DFT results

- orthorhombic GaSr₄Si₃ (Pmm2), Si-site Al (Al_{Si}) (site 1 of 3), 1 out of 12: AM05 (remark: doubtful: it includes the strain energy of another functional's geometry) substitution energy 0.6 eV
- cubic MnCaCs₂F₆ (Fm3̄m), neutral F vacancy defect (Vac_{F}), 30-atom supercell: DD-PBE0 (remark: doubtful: the moment doesn't fit the electron count, so bands are partly filled on this k-mesh) theoretical widest gap near the Fermi level 4.033 eV, theoretical gap between filled and empty levels 0.000 eV, net spin moment of the cell 14.5 μB, largest spin moment on one atom 4.520 μB
- tetragonal AgTiZr (I4mm): EAM (force field) bulk modulus 103 GPa
- orthorhombic CuAgCa₄N₂ (Amm2): r2SCAN meta-GGA volume 20 Å³ per atom
- Ti2RhPtCuAgAl2 (I-4): HSE06 hybrid DFT theoretical band gap 0.0 eV
- monoclinic Pd₇V₅(100) slab (C2/m), thickness t = 12.2 Å: r2SCAN meta-GGA (remark: doubtful: the cells may be in different spin or electronic states, so their differences needn't come from the stated change) density of states within about 0.2 eV of the Fermi level 1.064 states/eV per atom
- orthorhombic Pt₂Ca₂Ge(100) slab (Fdd2), thickness t = 9.7 Å: r²SCAN+SOC work function 3.5 eV
- Pb3CdS4 (Imm2), (100) surface, 10.1 Å film: r2SCAN meta-GGA ionization potential 5.1 eV
- Hf3Ti2W3C4 (P3m1), neutral W-on-Hf antisite (site 2 of 3), 48-atom cell: r2SCAN meta-GGA (remark: doubtful: the cells may differ in a second way, such as a distortion that only some of them made, so their differences needn't come from the stated change) density of states within about 0.4 eV of the Fermi level 0.634 states/eV per atom
- CaCo2Sn2 (I4/mmm), (101) surface, 3.9 Å film: WC net magnetic moment 0.4 μB per atom
- monoclinic PtSn₄S₃Se₇ (Cm): HISS theoretical smallest direct gap 1.887 eV
- TaZrSi, slab model of the (001) surface, ~7 Å thick, indexed on the ordered crystal's axes: DFT-LDA work function 3.5 eV
- monoclinic Zr₄GeP₂ (P2₁/m), neutral Zr-on-Ge antisite defect (Zr_{Ge}), relative to the pure elements, supercell of 28 atoms: PET-MAD-S 1.6 (machine-learned potential) formation energy 3.6 eV
- tetragonal MnNb₂Ta₂(101) slab (I4/mmm), thickness t = 12.4 Å: r²SCAN+rVV10 density of states within about 0.2 eV of the Fermi level 0.854 states/eV per atom
- Rb3MgH5 (I4/mcm), K substituting for Rb (8-fold site), 1 in 12: SCAN+rVV10 substitution energy 0.0 eV
- triclinic Ni₇Pt₄Fe (P1̄): EAM (force field) volume 12 Å³ per atom